ferroelectric orthorhombic (Pca2_1) Hf₀.₅Zr₀.₅O₂(111) sandwiched between short-circuited Pt(111) electrodes, 6 cation planes thick, ordered alloy, fcc Pt strained to fit the film, abrupt single-domain model, polarization counted from cubic fluorite, with Al in place of all the outermost cations and 1/2 O removed for each outermost cation at its top interface by LDA on r2SCAN+rVV10 geometries (remark: not checked against measurements; an electrode reconstructed) -> difference between the polarities in the two interfaces' mean electron barrier (polarized up minus down) 0.28 eV
bare Si0.5Ge0.5(100), with buckled dimers (p(2×2)), O atom (in OH; bonded to H, and to Si of the surface) of reacted H2O2 (split into OH (on Ge and Si) and OH (on Si)), coverage 0.82 per nm² by r2SCAN ΔSCF on r2SCAN+rVV10 geometries (remark: one random arrangement of the alloy; other products may be lower) -> core-level O 1s binding energy (from the vacuum level of the adsorbate-free surface, calibrated to one measured line) 537.15 eV
monoclinic ZrO2 (space group P21/c), La on Zr's site next to Ta on Zr's site, charge -1, spin 1/2, about C1 symmetry, nucleus: Ta with 7 O at 1.99 to 2.25 Å, part of the defect and with the most spin by PBEsol on HSE06 geometries (remark: transition-metal guests' couplings missed their lab check; the orbital term is left out, and may be large; the isotropic part lacks core polarization) -> axial ¹⁸¹Ta hyperfine coupling b (A∥ = a + 2b) -51.4 MHz
N vacancy with added H near the HfO₂/GaN(0001) interface, 1.5 Å into the GaN from interface 1, the Ga face, (0001), of GaN against HfO2 by r2SCAN (remark: one site in one model; the defect moves or rebonds away from this site; includes a wider rearrangement of the stack; the passivant doesn't stay bonded at the defect; its depth differs with its charge; not checked against measurements) -> binding energy (positive if bound) relative to a free H atom (charge +3 before and after) 2.01 eV, binding energy (positive if bound) relative to a free H atom (charge +2 before and after) 2.49 eV, binding energy (positive if bound) relative to a free H atom (Fermi level at the VBM of GaN) 4.37 eV, binding energy (positive if bound) relative to a free H atom (Fermi level at mid-gap of GaN) 2.98 eV
HBr/hexagonal La₂O₃(0001) at 5.8 HBr nm⁻², from the clean surface, removal of one surface atom as H2O(g), 1.20 nm² cell by r2SCAN+rVV10 (remark: not checked against measurements; a rebuilt layer, which a real surface needn't reach; an upper bound) -> removal energy (at the easiest site found, with any ligands taken from the surface) 1.16 eV
wurtzite GaN (space group P63mc), Al on Ga's site next to Li on Ga's site, net spin 2 μB at charge 0 and 1 μB at charge -1 by r2SCAN (remark: from an extrapolated curve; such values missed their lab check) -> relaxation energy (charge 0, from the geometry of charge -1) 0.23 eV, Huang Rhys factor (charge 0, from the geometry of charge -1) 4.8
beta-PbF₂ (111), reaction PbCl* + F* → Pb vacancy + PbFCl(g) at a top Pb atom (originally bonded to 7 F), 1.35 nm² cell by HSE06-D3(BJ)//r2SCAN+rVV10 (remark: not checked against measurements; may include a rearrangement of the surface; the vacancy's form may be peculiar to r2SCAN+rVV10) -> desorption energy of the etch product 2.98 eV
breaking of the Si-N bond in a cluster model of SiBN, SiF₃-NHBH₂, on reaction with H₃PO₄ in the aqueous phase, 3 further explicit waters, etchant at 1 mol/L, associative path by ωB97M-V/C-PCM//B3LYP-D4 (remark: this method missed its lab check) -> Gibbs energy of the reactant complex relative to the separated reactants (25 °C) 32.3 kJ/mol, Gibbs energy of the first transition state relative to the separated reactants (Si-O forms, 25 °C) 35.3 kJ/mol, Gibbs energy of the first intermediate relative to the separated reactants (adduct, 25 °C) 13.8 kJ/mol, Gibbs energy of the second transition state relative to the separated reactants (H transfer, 25 °C) 71.3 kJ/mol, Gibbs energy of the second intermediate relative to the separated reactants (adduct, 25 °C) 34.9 kJ/mol, Gibbs energy of the product complex relative to the separated reactants (25 °C) -18.0 kJ/mol
diamond(100)-(2×1):F, one F on each dimer atom, etch step (*C)2CF2 + H(g) → (*C)CHF2 + *C• (H• breaking the C-C back bond; once the site has reacted with 1 F2), 1.01 nm² cell by rev-vdW-DF2//r2SCAN+rVV10 (remark: not checked against measurements) -> adsorption energy before reaction (negative if bound) -0.05 eV, reaction energy (from the separated reactants to the product) -2.05 eV, reaction energy (from the separated reactants to the product, at the best site found) -2.70 eV
Ga_Hf near the a-HfO₂/a-InGaZnO₄ interface, 2.0 Å into the amorphous HfO2 from interface 2, at a site bonded to 6 O, Fermi level at the VBM of amorphous InGaZnO4, against α-Ga and hcp Hf by HISS (remark: one site in one model; not converged with the cell's size; a hybrid's energy for a metal is a doubtful reference; not checked against measurements) -> formation energy (charge +1) 4.95 eV
AlN(0001) at θ(F) = 0.75 ML with respect to top-layer Al, with 4.0 × 10¹⁴ HF cm⁻² adsorbed, reaction HF(g) → HF(surface, split or whole), 1.00 nm² cell by (RPA+rSE)@PBEsol//r2SCAN+rVV10 (remark: not checked against measurements; a rebuilt layer, which a real surface needn't reach; the polar slab has an unscreened field) -> mean reaction energy (from zero up to this coverage) -2.24 eV
Ir(111) with no preadsorbed species, band of the rock of CH3 bonded to Ir (2 modes per cell) at the reacting site after the step Pt(MeCp)Me3 → Pt(MeCp)Me2* + Me*, 1.0 nm² cell by rev-vdW-DF2 (remark: not checked against measurements; other bonds also changed, which the equation doesn't show; the product may have lower forms) -> infrared intensity (per cell, field normal to the surface) 0.6 km/mol
m-HfO₂(1̄11) + 3.1 HCl nm⁻² (added to the bare surface), recoil ejection of HfCl from the surface, kick along the outward normal to the group HfCl as a whole, which has 5 Hf-O bonds to the surface and whose Hf lies 2.47 Å below the highest atom, 1.31 nm² cell at 0 K, one trajectory after a recoil of 25.35 eV, the departing fragment being the kicked atoms with any ligands that hung on them, less any that have broken away by r2SCAN molecular dynamics -> rise of the departing fragment (at 11.8 fs) 0.56 Å, rise of the departing fragment (at 22.3 fs) 1.03 Å, rise of the departing fragment (at 34.3 fs) 1.53 Å, rise of the departing fragment (at 47.8 fs) 2.04 Å, rise of the departing fragment (at 62.8 fs) 2.53 Å, rise of the departing fragment (at 80.8 fs) 3.04 Å
aqueous cleavage of the In-O bond of [In(OH)3-OSi(OH)3]⁻ (a cluster model of a silicate of In) by H2O2 (keeping its O-O bond), 3 further explicit waters, etchant at 1 mol/L, a path on which the metal first binds the new group by LC-ωPBE-D3(BJ)/SMD//B3LYP-D4 (remark: this method missed its lab check; includes the metal's uptake of water; the metal may hold too few waters; forms with a further bridge, which can be much lower, were left out) -> Gibbs energy of the product complex relative to the separated reactants (25 °C) 12.8 kJ/mol
cubic BAs (space group F-43m), vacancy of B next to interstitial H, charge -2, nearly C3v symmetry by r2SCAN (remark: the structure may be metastable in r2SCAN; may depend on the cell's size and k-points) -> bond length H-As (at the defect) 1.513 Å, net spin moment 0 μB
step 1,3-cyclohexadiene* → cyclo[CH₂CHCHCHCHCH]* + H* on Mo(110) bearing a precoverage of 1.8 CH₂CHCHCH₂ per nm², 1.12 nm² cell, chd: 1,3-cyclohexadiene by harmonic transition-state theory on r2SCAN+rVV10//rev-vdW-DF2 (remark: the same calculation in rev-vdW-DF2 missed its lab check on clean surfaces' barriers; the layer has a lower arrangement that the search missed; any barrier to entering the layer is left out; may be too fast, as any rise to the separated fragments isn't counted) -> log10 of the reaction probability per collision from the gas (300 °C, if the layer doesn't block it) 0.0
P on Si's site with added H near the interface of HfO2/SiO2 on Si(001), 2.1 Å into the Si from interface 1, the upper (001) face of Si against SiO2 by HSE06 (remark: one site in one model; includes a wider rearrangement of the stack; not checked against measurements) -> binding energy (positive if bound) relative to interstitial H 6.5 Å into the Si (Fermi level at the VBM of Si) 0.94 eV, binding energy (positive if bound) relative to interstitial H 6.5 Å into the Si (Fermi level at mid-gap of Si) 2.07 eV, binding energy (positive if bound) relative to interstitial H 6.5 Å into the Si (Fermi level at the CBM of Si) 2.04 eV
amorphous In-Zn mixed oxide with a molar In-to-Zn ratio of 1:3, O atom (neighbours Zn at 1.96 Å (which has 4 O), Zn at 2.00 Å (4 O), Zn at 2.01 Å (4 O), In at 2.37 Å (6 O)), defect-free, quenched sample 6, 1 eV broadening, energy scale calibrated to ZnO's measured peak by r2SCAN with half a core hole (remark: not checked against measurements; a learned potential made the glass) -> peak cross-section of the O K-edge absorption (1st of 3 peaks) 1.06 Mb, peak cross-section of the O K-edge absorption (2nd of 3 peaks) 1.11 Mb, peak cross-section of the O K-edge absorption (3rd of 3 peaks) 0.56 Mb
Cr adatom on freestanding monolayer 1T-HfS₂ by r2SCAN+rVV10 (remark: such values missed their lab check) -> transition level above valence band (+2/+1) 0.13 eV, transition level below conduction band (+2/+1) 1.49 eV, transition level relative to the vacuum level (+2/+1) -6.58 eV, transition level above valence band (+1/0) 1.34 eV, transition level below conduction band (+1/0) 0.29 eV, transition level relative to the vacuum level (+1/0) -5.37 eV
non-crystalline Ga₂O₃, O atom (bonded to 3 Ga; 2.39 Å from the defect) at an O vacancy with one H 2.5 Å away (charge -1; as H on metal; the missing O was bonded to 3 Ga; the metals nearest to the vacant site are Ga at 1.1 Å, Ga at 1.6 Å, Ga at 2.5 Å, Ga at 3.1 Å and Ga at 3.4 Å) by r2SCAN (remark: not checked against measurements; a learned potential made the glass; metals trap two of the electrons; without the cell's charged background, about 0.2 eV higher per unit of positive charge; with the core hole its sign may differ) -> initial-state O 1s binding-energy shift (relative to its element's mean in the defect-free film) 0.07 eV, initial-state O 1s binding-energy shift (relative to the same atom without the defect) 0.20 eV
gas-phase ion-pair formation e⁻ + YCp2(SiH3) → YCp2⁺ + SiH3⁻ + e⁻ by ωB97M-V//ωB97X-D3(BJ) (remark: not checked against measurements) -> thermochemical threshold energy at 0 K 6.15 eV
OH-terminated α-cristobalite SiO₂(101) with 4.9 single Si-OH groups per nm², band of the antisymmetric C-H stretch of CH3 bonded to Hf (2 modes per cell) at the reacting site after the step O-H* + Hf(MeCp)2Me(OMe) → O-Hf(MeCp)2Me* + MeOH, 1.6 nm² cell by rev-vdW-DF2 (remark: such values missed their lab check in r2SCAN+rVV10; the product may have lower forms) -> harmonic wavenumber (intensity-weighted mean) 2992 cm-1
Be-doped monoclinic ZrO₂ (P21/c) with Be on 3.12% of cation sites and charge-compensating vacancies on 1.56% of O sites, clamped to the polar phase's (111) plane at 0% biaxial strain, in its own lowest orientation, one quasi-random Zr31BeO63 cell by HSE06 on r2SCAN+rVV10 geometries (remark: not checked against measurements; the monoclinic phase is strongly distorted) -> highest filled level relative to the polar Pca21 film's (aligned at the anions) -0.09 eV, lowest empty level relative to the polar Pca21 film's (aligned at the anions) 0.19 eV
inverse spinel Zn₂SnO₄ (space group P4₁22, tetragonal), boron in an interstitial position, with the pure elements as reservoirs by HSE06 (remark: a lower state may be missing; not checked against measurements) -> formation energy with Fermi level in mid gap -2.63 eV, most stable charge with Fermi level in mid gap 3 e, formation energy with Fermi level at valence band top (charge +3) -7.60 eV
Pt₂Al₃ (space group P3̄m1, trigonal), O at a vacancy of Pt near Pt on Al's site, replacing one 2d Al atom by r2SCAN (remark: not checked against measurements) -> formation energy relative to that of interstitial O next to a vacancy of Al, vacancy on the 2d Al site -0.71 eV
gaseous TaCl4(acac), name: (acetylacetonato)tetrachlorotantalum by binary-encounter-Bethe (BEB) theory on G0W0 levels//ωB97X-D3(BJ) (remark: not checked against measurements) -> peak total electron-impact ionization cross section 33.5 Å², electron energy at the peak of the ionization cross section 74 eV
glassy TiSi₂O₆, reaction Si-O + H2O → Si-OH + H-O of one molecule with one Si-O bond, at one 1.61 Å bond picked as typical, with the attacked Si bonded to 4 O, and the leaving O to 2 Si at an angle of 155° to the bond by rev-vdW-DF2 on r2SCAN+rVV10 geometries (remark: barely checked against measurements; a learned potential made the glass; other bonds change too; probably about 0.2 eV too low, to judge by coupled cluster on molecules; the search is unsure in glasses with a metal; includes the molecule's move from another atom, where it may react more easily) -> activation barrier (from the molecule's lowest state beside the bond) 1.60 eV
rock-salt MgO, tin-for-magnesium substitution, net spin 1 μB at charge +1 and 0 μB at charge 0 by r2SCAN (remark: one charge is never the lowest (negative U); such values missed their lab check) -> emission width at 0 K (hole capture at charge 0) 0.73 eV
Zn at the coincidence interface of Ir(111) with N-terminated TiN(111), most stable site, one solute atom per 1.02 nm², matched at 16:13 surface cells, rotated by 13.9°, TiN strained by 0.8% and 0.8% by r2SCAN (remark: an idealized interface, with no sites tried inside the TiN) -> shortest Zn-N distance from the solute 2.37 Å, shortest Zn-Ir distance from the solute 2.50 Å, shortest Zn-Ti distance from the solute 3.02 Å, Bader charge of the Zn solute 0.79 e, Voronoi volume of the Zn solute 14.2 Å³
Ga₇AlAs₈ (space group F4̄3m, cubic), gadolinium-for-aluminum substitution, an ordered alloy by HSE06 -> only stable charge 0.00 e
arsenic vacancy (V_As) close to the interface of gallium-terminated GaAs(001) with Al₂O₃, 4.7 Å into the GaAs from interface 1, the upper cation-terminated (001) face of GaAs against Al2O3, at a site bonded to 4 Ga by HISS (remark: one site in one model; a nearby site is lower; a lower state of another sort isn't counted; the same calculation in HSE06 missed its lab check) -> transition level above valence band of GaAs (+3/+1) 0.15 eV
gaseous Ir(OH), name: hydroxoiridium by binary-encounter-Bethe (BEB) theory on G0W0 levels//ωB97X-D3(BJ) (remark: not checked against measurements) -> total electron-impact ionization cross section at 10 eV 0.392 Å², total electron-impact ionization cross section at 12 eV 1.31 Å², total electron-impact ionization cross section at 15 eV 2.78 Å², total electron-impact ionization cross section at 20 eV 4.89 Å², total electron-impact ionization cross section at 30 eV 7.43 Å², total electron-impact ionization cross section at 50 eV 9.30 Å²